{"compound": "Co4Ni4Si3Ge", "space_group": "Pm", "system": "+1% uniaxial strain along [010]", "method": "DFT (PBE)", "volume per atom [Å³/atom]": 11.1}
{"compound": "bismuth monoselenide", "space_group": "P6_3mc, hexagonal", "experiment": "BiSe (P-3m1): formation enthalpy = -48.1 kJ/mol (298.15 K, direct synthesis calorimetry)", "method": "r2SCAN+D4", "remark": "doubtful: it includes the strain energy of another functional's geometry", "ΔE_f [eV per atom]": 0.00}